According to PBEsol on r2SCAN+rVV10 geometries, an unsupported 6-cation-layer Hf0.5Zr0.5O2 (001) slab cleaved from the monoclinic P21/c phase (Hf and Zr in alternate planes, 2×1 cell, bare, doped with 1 Be for Hf and 1 O vacancy per 53 Å² cell, dopants in the middle layers) (remark: not checked against measurements) has a solution energy per Be, taking up wurtzite BeO and giving off monoclinic HfO2 of 2.289 eV per Be.